First-principles data

1. zinc telluride (F-43m), in shear on (111) along [11-2], other stresses relaxed: r2SCAN interatomic distance of the most elongated Zn-Te neighbor pair at 57.8% applied shear strain 2.923 Å